DFT results

[r²SCAN+rVV10] CoNiB2 (Pmn2_1), (100) face, film 8.9 angstroms in thickness: work function = 5.40 eV
[LAK] ZrPtS2Se2, 2D slab (remark: doubtful): electron affinity χ = 4.95 eV
[PBE+D3(BJ)] WNbO4 (P-6m2), Al on the Nb site, 1/4 substitution: mean density of states in a window of roughly ±0.4 eV centred on E_F = 0.169 states/eV per atom
[DFT-r2SCAN] α-CTa2 (P-3m1), neutral missing Ta atom, supercell size: 27 atoms: mean density of states in a window of roughly ±0.4 eV centred on E_F = 0.381 states/eV per atom